Simulation summary

Calculations on a substitutional Al impurity at the In site in chalcopyrite AgInSe2 (I-42d, tetragonal) (1 in 8) with WC (remark: doubtful: it includes the strain energy of another functional's geometry) yield a substitution energy of -0.82 eV. With AM05, we obtain for Ti substituting for Al in beta1-Cu3Al (Fm-3m) (1 in 8) (remark: doubtful: it includes the strain energy of another functional's geometry) a substitution energy of 1.03 eV. With HSE, we obtain for a substitutional Pt impurity at the Au site (5-fold site) in La2PdAu3Ge4 (P4mm, tetragonal) (1 in 12) (remark: doubtful: it includes the strain energy of another functional's geometry) a substitution energy of -1.43 eV. With HSE, we obtain for a substitutional As impurity at the Se site (next to 3 Cd and 1 Zn) in Cd2ZnSe3 (P31m, trigonal) (1 in 18) (remark: doubtful: it includes the strain energy of another functional's geometry) a substitution energy of 2.49 eV.